DFT results

crystal, space group, system, method, remark, result
monoclinic ZrO2, P21/c, "Rh on Zr's site, charge 0, spin 1/2, about C1 symmetry, nucleus: Rh with 6 O at 1.90 to 2.21 Å, part of the defect and with the most spin", HSE06, -, ∫(ρ↑ − ρ↓) dV over the atom's Voronoi cell 0.706 electrons; s-orbital spin population in the atom's PAW sphere 0.003 electrons; Np↑ − Np↓ in the atom's PAW sphere 0.003 electrons; integrated d spin density inside the atomic PAW sphere 0.691 electrons
(111) surface of CaF2, -, "reaction Ca* + F* + HNMe2(g) → Ca(NMe2)* + HF(g) at a top Ca atom (originally bonded to 7 F), surface area of 1.52 nm² per cell", RPBE//r²SCAN+rVV10, not checked against measurements, ligand uptake energy (negative = exothermic) 2.67 eV
non-crystalline In–Ga–Zn oxide with [In]:[Ga]:[Zn] = 2:1:3, -, "Zn atom (bonded to 5 O; 3.39 Å from the defect) at an O vacancy holding one H (charge +1; as H on metal; the missing O was bonded to 2 In and 1 Ga; nearest metals In at 2.1 Å, In at 2.3 Å, Ga at 2.7 Å, Zn at 3.0 Å and Ga at 3.2 Å)", r2SCAN, "not checked against measurements; a learned potential made the glass; includes a lasting rearrangement of the glass; without the cell's charged background, about 0.2 eV higher per unit of positive charge; with the core hole its sign may differ", initial-state Zn 1s binding energy relative to the average for zinc in the defect-free film -0.51 eV; change in the atom's initial-state Zn 1s binding energy on introducing the defect 0.06 eV
bare Ir(111), -, "ordered monolayer of the alkyne C6H10 (R-C≡CH → RCC* + ½ H2, R = butyl), 5.24 molecules per nm², 1 per cell", rev-vdW-DF2, this kind of calculation missed its lab check; such changes were mostly too negative, coating-induced work function change -2.62 eV
interstitial Ge near the interface of HfO2/SiO2 on Si0.75Ge0.25(001) strained to Si, -, "2.3 Å into the amorphous SiO2 from interface 4, the lower (001) face of Si0.75Ge0.25 against SiO2, bonded to 3 O at charge +2, bonded to 1 H + 1 O + 1 Si at charge 0", HSE06, one site in one model; this method missed its lab check, "isotropic Ge-73 hyperfine coupling constant of the atom with the largest spin density, charge state +1 7.3 MHz"
K occupying Au lattice sites at the Σ7 (321)[-111] symmetric tilt grain boundary in fcc Au, -, "areal density of 1 K per 0.32 nm² of interface, extension normal to the interface at 0 K, in-plane cell vectors frozen, 44-site bicrystal, minimum width 5.1 Å, interfaces 12 Å apart, strain relative to the K-free bicrystal length, tensile stress positive", PBEsol, "a rearranged structure's, as it has already given way in part", normal stress σn (ε = 6.75%) 2.1 GPa; normal stress σn (ε = 7.5%) 2.0 GPa; normal stress σn (ε = 15%) 3.6 GPa; normal stress σn (ε = 18%) 5.8 GPa; normal stress σn (ε = 21%) 7.7 GPa
orthorhombic Hf0.5Zr0.5O2(100)/amorphous SiO2 stack, -, Hf atom (bonded to 7 O at 1.99 to 2.61 Å and 1 F at 2.17 Å; bonded to the added F; 0.7 Å into the orthorhombic Hf0.5Zr0.5O2 from the interface) at an O vacancy with added F (charge +1; 0.7 Å into the orthorhombic Hf0.5Zr0.5O2 from the interface) in a stack, r²SCAN ΔSCF on HSE06 geometries, atoms' shifts narrowly missed their lab check; one small model of the interface; the alloy is an ordered stand-in; the frozen core made Hf's shifts 21% too large in test molecules, Hf 4f core-level shift from the average line within undefected orthorhombic-phase Hf0.5Zr0.5O2 1.00 eV
CH3* dissociating into CH2* and H* on Al/Ir-terminated IrAl (110) precovered with 7.8 CH3 per square nanometre, -, in-plane cell area 1.02 nm², harmonic transition-state theory on optB88-vdW//rev-vdW-DF2, the same calculation in rev-vdW-DF2 missed its lab check on clean surfaces' barriers, "log10 of the forward rate coefficient in s⁻¹ at 200 °C 7.1; log10 of the forward rate coefficient in s⁻¹ at 300 °C 8.1; log10 of the forward rate coefficient in s⁻¹ at 400 °C 8.9; log10(k_rev/s⁻¹) at 300 °C, per site at unit coverages 5.1"
alpha-Al2O3, R-3c, "Ga on Al's site next to interstitial H, net spin 1 μB at charge -2 and 0 μB at charge -3, in a metastable form at charge -3", HISS, the pair isn't bound at some charges, "generalized coordinate change ΔQ, charge states -2/-3 1.68 amu^½ Å; largest shift in atomic position between the relaxed -2 and -3 charge states 0.13 angstrom"
4-cation-layer rutile (P42/mnm) TiO2(110) slab in vacuum, -, "2×1 cell, 1 × (3 O replaced by 2 N) on each face per 38 Å² cell", one-shot HSE06 on r²SCAN+rVV10 orbitals and geometries, not checked against measurements; these methods wrongly put other TiO2 phases below rutile, energy relative to the bulk rutile (P42/mnm) phase and free NH3 and H2O at 0 K 699.9 meV per cation
antipolar orthorhombic (Pbca) Hf0.5Zr0.5O2 with Tb on 12.5% of the cation sites and compensating vacancies on 3.12% of the O sites, -, "stress-free, one quasi-random Hf14Zr14Tb4O62 cell", r²SCAN+rVV10, not checked against measurements, short lattice constant of the pseudocubic cell 5.067 angstrom; intermediate axis length of the pseudocubic unit cell 5.131 angstrom; longest pseudocubic axis 5.264 angstrom
AlGaSb2, P-4m2, "Te_{Sb} center, ordered alloy", r²SCAN+rVV10 with HSE06 band edges + a hydrogenic model with r²SCAN's band mass, "spin-orbit coupling matters here, and is left out; this method missed its lab check", (+/0) donor level above the valence band 1.08 eV; (+/0) donor level below the conduction band 0.01 eV
HfZrO4, Pc, "F on O's site next to Sc on Hf's site, polar orthorhombic phase, Hf and Zr in alternate (001) planes, charge -1, spin 1/2, on the O site with 2 Hf and 1 Zr at a mean 2.11 Å, about C1 symmetry, nucleus: Zr with 6 O at 2.08 to 2.27 Å and 1 F at 2.34 Å, with the most spin", DD-PBE0 on HSE06 geometries, "hardly checked against measurements for such a metal; the orbital term is left out, and may be large; the isotropic part lacks core polarization", ⁹¹Zr dipolar hyperfine term T (A∥ = a_iso + 2T) -18.0 MHz
cubic Sc2O3, Ia-3, "interstitial H, net spin 0 μB at charge +1 and 1 μB at charge 0", HSE06, one charge is never the lowest (negative U); from an extrapolated curve; such values missed their lab check, "reorganisation energy λ for q = 0, starting at the q = +1 equilibrium geometry 3.50 eV"
rock-salt MgO, -, "Ti_{Mg}-V_{Mg} associate, charge -1, spin 1/2, about Cs symmetry, nucleus: Mg with 6 O at 2.09 to 2.12 Å, 3.04 Å from the atom with the most spin, mean of 2 alike", r²SCAN on HSE06 geometries, -, CQ(²⁵Mg) -0.97 MHz; ∫(ρ↑ − ρ↓) dV over the atom's Voronoi cell 0.002 electrons
Ni3Si, Pm-3m, "Ru migration by the vacancy mechanism, on Ni's site, paired with a vacancy of Ni", optB86b-vdW on r²SCAN geometries, not checked against measurements, solute–vacancy binding enthalpy at 0 K (positive when the pair is bound) 0.13 eV
wurtzite AlN, P63mc, "Au on Al's site, charge 0, spin 1, about C1 symmetry", r²SCAN on HSE06 geometries, -, sum of Al atomic spin populations 0.06 electrons; sum of Au atomic spin populations 0.62 electrons; sum of N atomic spin populations 1.32 electrons
the reaction Ni(iPr-dad)2* → Ni(CH3CH(CH3)NCHCHNC(CH3)CH3)(iPr-dad)* + H* on Al/Ni-terminated NiAl(110) precovered with 8.5 H per nm², -, "1.64 nm² cell, iPr-dad: 1,4-diisopropyl-1,4-diazabutadiene", optB88-vdW//rev-vdW-DF2, the same calculation in rev-vdW-DF2 missed its lab check on clean surfaces' barriers; any barrier to entering the layer is left out, "apparent activation barrier, referenced to the gas-phase reactant -0.44 eV"
GaN, P63mc, "interstitial Be at the threading mixed (a+c) dislocation, Burgers vector 1/3⟨11-23⟩, line along [0001], glide plane (1-100), lowest core structure found, one defect per 10.4 Å of line", r2SCAN, -, "distance between Be and its closest neighboring atom at the core, charge +2 1.62 angstrom; Löwdin charge on Be at the dislocation core in charge state +2 1.57 e; distance from the dislocation core center to the most stable site, q = +2 2.7 angstrom; excess Voronoi volume of its most stable site in the clean dislocation core, for charge state +2 11.0 %"
"hydroxylated monoclinic HfO2(-111), with 2.3 terminal OH and 2.3 bridging OH per nm²", -, "band of the antisymmetric Hf-O stretch of O bonded to two Hf and Mo (one mode per cell) at the reacting site before the step O-MoF5* + H2O → O-MoF4(OH)* + HF (earlier: MoF6 binds at O-H and loses F as HF), 1.3 nm² cell", PBEsol, "not checked against measurements; other bonds also changed, which the equation doesn't show", out-of-plane IR intensity per cell 2.9 km/mol
"Br-adsorbed Ag(111) (θ = 4.6 Br/nm², initially adsorbate-free surface)", -, "reaction HBr(g) → Br(surface) + 1/2 H2(g), surface area of 0.86 nm² per cell", r²SCAN+rVV10, this method missed its lab check, "coverage-averaged reaction energy, 0 → this coverage -1.45 eV"
a-In-Ga-O (cation ratio In:Ga = 3:1), -, "O atom (bonded to 2 In and 1 Ga at 1.84 to 2.14 Å), defect-free quenched configuration #6", HSE06 on r²SCAN geometries, such values missed their lab check; a learned potential made the glass, ¹⁷O NMR quadrupolar coupling parameter C_Q 4.83 MHz
fluorinated wurtzite ZnO(10-10) (F coverage 11.9 nm⁻²), -, "Cl atom (in Cl4Ta; bonded to Ta, and to Zn of the surface; one of 2 alike) of reacted TaCl5 (split into Cl4Ta (on F, O and Zn) and Cl (on Zn)), adsorption density 0.75 nm⁻²", PBEsol ΔSCF on r²SCAN+rVV10 geometries, "not checked against measurements; the surface is metastable, as it has a lower form; other products may be lower", "Cl 2p3/2 CLS relative to gas-phase TaCl5 (Cl bonded to Ta, averaged over 5 atoms) -0.04 eV"
the reaction H2O* + I* → HI* + OH* on Mo/Si-terminated tetragonal MoSi2(110), -, -, harmonic transition-state theory on RPBE//rev-vdW-DF2, -, "log₁₀(k1/s⁻¹), forward step, per site with θ = 1 for each adsorbed reactant, T = 200 °C 1.6; log₁₀(k1/s⁻¹), forward step, per site with θ = 1 for each adsorbed reactant, T = 300 °C 3.3; log₁₀(k1/s⁻¹), forward step, per site with θ = 1 for each adsorbed reactant, T = 400 °C 4.5; log10(k_rev/s⁻¹) at 300 °C, per site at unit coverages 11.4"